Computed values

monoclinic MgSbSe2Br(100) (C2/m) (slab thickness = 13.0 Å) was studied in hybrid DFT (HSE06), where its electron affinity equals 4.22 eV.
tetragonal Cu2AlBS4(100) (I-4) (slab thickness = 5.1 Å) was studied in r2SCAN+rVV10 (remark: doubtful: the cells may differ in a second way, such as a distortion that only some of them made, so their differences needn't come from the stated change), where its electron affinity equals 4.20 eV.